DFT results

PW91 run on tetragonal Mg4CdO5 (space group I4/mmm, No. 139), on the lattice of Mg4ZnO5 finished: reciprocal of the direction-averaged inverse hole effective mass = 0.604 m_e
GFN1-xTB (tight binding) run on cubic SiGe7 (space group P-43m, No. 215) finished: lowest optical phonon frequency at Γ (imaginary shown as negative) = 59.30 1/cm
PBE run on orthorhombic InNbS4 (space group Cmmm, No. 65), at 2 GPa finished: cell length a = 8.366 Å, lattice parameter b = 8.819 Å, lattice parameter c = 3.626 Å, density ρ = 4.170 g/cm³, average nearest-neighbor distance ⟨d_NN⟩ = 2.456 Å, min. In–1NN distance = 2.515 Å
MACE-MPA-0 (machine-learned potential) run on tetragonal RuRhAl2 (space group P4/mmm, No. 123) finished: lowest optical phonon frequency at Γ (imaginary shown as negative) = 151.6 1/cm
PBE+D3 run on orthorhombic GeSiO4 (space group Cmmm, No. 65), -1.6% uniaxial strain along [100] finished: mean atomic volume = 8.7 Å^3/atom
MACE-MPA-0 (machine-learned potential) run on hexagonal AlB2 (space group P6/mmm, No. 191), -3% biaxial strain in the (0001) plane finished: lowest optical phonon frequency at Γ (imaginary shown as negative) = 197.7 1/cm
PBE run on orthorhombic W2MoSi6 (space group C222, No. 21), +2.25% shear strain between [100] and [001] finished: average nearest-neighbor distance ⟨d_NN⟩ = 2.561 Å, min. Si–1NN distance = 2.552 Å, distance from Si to its farthest first-shell neighbor = 2.709 Å
PBEsol run on hexagonal La2MoN2O2 (space group P-6m2, No. 187) finished: mean atomic volume = 14.8 Å^3/atom
r2SCAN run on TaRe2S5Se, sheet, +1.2% uniaxial strain in its plane, at right angles to a shortest lattice vector (remark: doubtful) finished: workfunction = 4.80 eV
GFN1-xTB (tight binding) run on NbSe2, nanosheet (remark: without LO-TO splitting) finished: top zone-centre optical mode = 266 1/cm
Stillinger-Weber (force field) run on rhombohedral CdHgSSe (space group R3m, No. 160), -3% biaxial strain in the (0001) plane (remark: without LO-TO splitting) finished: top zone-centre optical mode = 354 1/cm
PBE run on rhombohedral B4C3 (space group R-3m, No. 166) finished: density ρ = 2.964 g/cm³, average nearest-neighbor distance ⟨d_NN⟩ = 1.616 Å, cell length a = 2.710 Å, lattice parameter c = 20.94 Å, average distance from the B site to its first coordination shell = 1.659 Å
MS2 run on orthorhombic Ga3Al3N4As2 (space group Pmm2, No. 25), +2% uniaxial strain along [010], other dimensions held finished: near-Fermi-level density of states (DOS, window half-width ≈ 0.4 eV) = 0.094 states/eV per atom
LDA run on monoclinic Ti4CoNi3Si4 (space group Pm, No. 6) finished: formation energy = -0.88 eV per atom
PBE0@PBE run on monoclinic SnWO5 (space group Pm, No. 6), -0.5% biaxial strain in the (001) plane finished: theoretical lowest direct band-gap energy E_dir = 3.390 eV
PET-OMAD-S (machine-learned potential) run on tetragonal Li2Ge5 (space group P4/mbm, No. 127) (remark: without LO-TO splitting) finished: top zone-centre optical mode = 366 1/cm
LDA run on trigonal Al4Se3S (space group P3m1, No. 156), on the lattice of Ga4Se3S finished: theoretical energy gap = 0.85 eV
PBE run on rhombohedral ScIn2GaO6 (space group R3, No. 146), +1.5% biaxial strain in the (0001) plane finished: effective mass of electrons = 0.26 m_e
LDA run on orthorhombic RhNiCuAl3 (space group Amm2, No. 38) finished: near-Fermi-level density of states (DOS, window half-width ≈ 0.2 eV) = 0.323 states/eV per atom
PBEsol run on tetragonal Ba2TiPbO6 (space group P4/mmm, No. 123), at 16 GPa finished: mean atomic volume = 13.0 Å^3/atom
PET-OMat-S (machine-learned potential) run on rhombohedral In2PSb (space group R3m, No. 160) finished: lowest optical phonon frequency at Γ (imaginary shown as negative) = 26.44 1/cm
WC run on HgSiCSe, nanosheet, +1.5% biaxial strain in its plane finished: near-Fermi-level density of states (DOS, window half-width ≈ 0.2 eV) = 0.410 states/eV per atom
r2SCAN run on orthorhombic PbBi2RuO6 (space group Pmm2, No. 25), at 4 GPa finished: near-Fermi-level density of states (DOS, window half-width ≈ 0.2 eV) = 0.234 states/eV per atom
LDA+U run on tetragonal MgFe2O4 (space group I4_1/amd, No. 141), +2.4% biaxial strain in the (100) plane finished: net magnetization = 0.00 Bohr magnetons per atom; vs lab value: unstrained MgFe2O4 (spinel, Fd-3m): saturation moment per atom = 0.157 μB